Formula; Functional; Remark; Result
Ta76Si24 metallic glass; r2SCAN meta-GGA; a learned potential made the glass; "density (d) 13.91 g cm⁻³; average atomic coordination 12.3; mean bond length 2.911 angstrom; per-atom formation energy -0.181 eV atom⁻¹"
a-Se55Ge25Sb14Te6; r2SCAN+rVV10; a learned potential made the glass; "density (d) 4.772 g cm⁻³; Young's modulus of elasticity 21.7 GPa; average atomic coordination 2.67; mean bond length 2.500 angstrom; per-atom formation energy -0.167 eV atom⁻¹"
melt-quenched amorphous SnInGaOx (Sn:In:Ga = 72:23:5); r2SCAN+rVV10; a learned potential made the glass; "density (d) 6.548 g cm⁻³; Young's modulus of elasticity 124 GPa; average number of nearest neighbors per cation 5.72; mean bond length 2.076 angstrom; per-atom formation energy -1.77 eV atom⁻¹"
a-HfO2-ZrO2-Lu2O3 (molar ratio 71.4:20.5:8.1); r2SCAN+rVV10; a learned potential made the glass; "density (d) 8.724 g cm⁻³; Young's modulus of elasticity 144 GPa; average number of nearest neighbors per cation 6.48; mean bond length 2.134 angstrom; per-atom formation energy -3.72 eV atom⁻¹"